compound; case; method; remark; ¹⁷O isotropic hfcc [MHz]; ¹⁷O hyperfine coupling Axx (smallest-magnitude principal value) [MHz]; intermediate-magnitude ¹⁷O A-tensor principal component [MHz]; ¹⁷O hyperfine coupling Azz (largest-magnitude principal value) [MHz]
Ga₂O₃ in the amorphous state; "O atom (neighbours Ga at 1.83 Å (which has 3 O), Ga at 1.85 Å (4 O), Ga at 1.85 Å (4 O); 3.69 Å from the defect) at an O vacancy holding one H (charge 0; as H on metal; the missing O was bonded to 3 Ga; nearest metals Ga at 1.7 Å, Ga at 1.8 Å, Ga at 2.4 Å, Ga at 3.0 Å and Ga at 3.2 Å)"; LAK on r2SCAN geometries; "not checked against measurements; a learned potential made the glass; this form is never the stable one in HSE06"; -55.6; -40.0; -40.2; -86.4
amorphous GaZnO_x (Ga/Zn = 5/1); "O atom (neighbours Ga at 1.87 Å (which has 4 O), Ga at 1.88 Å (3 O), Zn at 2.08 Å (4 O), Zn at 2.23 Å (5 O); 3.48 Å from the defect) at an O vacancy holding one H (charge 0; as H on metal; the missing O was bonded to 3 Ga; nearest metals Ga at 1.7 Å, Ga at 2.2 Å, Ga at 2.4 Å, Ga at 3.1 Å and Zn at 3.5 Å)"; DFT (r2SCAN); "not checked against measurements; a learned potential made the glass; this form is never the stable one in HSE06"; -100; -88.0; -89.0; -122
amorphous In-Ga-Zn-O (In:Ga:Zn = 1:2:1); "O atom (neighbours Ga at 1.89 Å (which has 5 O), Ga at 1.98 Å (5 O), In at 2.16 Å (5 O); 2.41 Å from the defect) at interstitial H (charge 0; as H on metal; nearest metals Ga at 1.7 Å, Ga at 2.7 Å, In at 2.9 Å, Ga at 3.0 Å and Ga at 3.1 Å)"; LAK on r2SCAN geometries; "a learned potential made the glass; this form is never the stable one in HSE06"; -23.9; -10.6; -10.8; -50.4
amorphous In-Ga oxide (In:Ga = 1:5); "O atom (neighbours Ga at 1.83 Å (which has 4 O), Ga at 1.85 Å (4 O), In at 2.18 Å (5 O); 3.12 Å from the defect) at an O vacancy (charge +1; the missing O was bonded to 1 In and 2 Ga; nearest metals Ga at 2.1 Å, In at 2.1 Å, Ga at 2.6 Å, Ga at 2.9 Å and Ga at 3.4 Å)"; LAK on r2SCAN geometries; "not checked against measurements; a learned potential made the glass; it may ionize in a larger cell; this form is never the stable one in HSE06"; -61.3; -58.2; -58.6; -67.2